Calculated properties

Ti3C2V in P63/mmc by SevenNet-0 (machine-learned potential) => ΔH_f -0.6 eV per atom
KClF2 in C2/m by DFT-PBEsol => theoretical E_gap 3.3 eV
Mo2P3 in P-6m2 by WC => DOS near E_F (about ±0.2 eV) 0.221 states/eV per atom
ilmenite-type ZnGeO3 in R-3 by r²SCANh => theoretical smallest direct gap 4.255 eV
ScGaAl2N4 in Pm, -1.5% biaxial strain in the (100) plane by DFT-PBEsol => theoretical E_gap 3.1 eV
VCs3O4 in Imm2 by DFT-PBEsol => ΔH_f -2.1 eV per atom
Zn2ScSbO6 in R3, +2.4% uniaxial strain along [0001] by DFT-PBEsol => atomic volume 11 Å3/atom
MgPb2ZnSe4 in P-42m by DFT-PBEsol => ΔH_f -0.5 eV per atom
Ba2FeO2F2 in I4/mmm by PET-OMat-S (machine-learned potential) => atomic volume 18 Å3/atom
SnSiGe2 in P3m1, +3% uniaxial strain along [1-100] by DFT-r2SCAN => elastic strain energy 7.551 meV atom⁻¹, σ (uniaxial, tension positive) 3.212 GPa
Ga2Cu2ScY in P-3m1, at 9 GPa by DFT-r2SCAN => DOS near E_F (about ±0.2 eV) 0.376 states/eV per atom
CsKTe in F-43m by DFT-PBEsol (remark: doubtful) => harmonic average of the effective mass of holes over crystal directions 1.961 m0
HfScB4 in Immm by MS0 => DOS near E_F (about ±0.2 eV) 0.189 states/eV per atom
Pt2CuAl in Pmmm by GAM => DOS near E_F (about ±0.2 eV) 0.239 states/eV per atom, structural energy difference relative to the I4/mmm form 22.72 meV atom⁻¹
CdSnAs2 in P-4m2, +1.2% biaxial strain in the (001) plane by mBEEF => atomic volume 29 Å3/atom
HfSiGe2O8 in Cmm2 by DFT-PBEsol => atomic volume 10 Å3/atom